Simulation summary

With mBEEF, we obtain for Zn2GeVAs4 [No. 121] (lattice parameters set to Zn2GeSiAs4 values) a net spin moment of 0.13 μB/atom.